First-principles data

cubic Sr3Al2O6 by r2SCAN+rVV10 → density 4.18 g/cm³, energy above competing phases -10 meV/atom, cohesive energy 6.04 eV/atom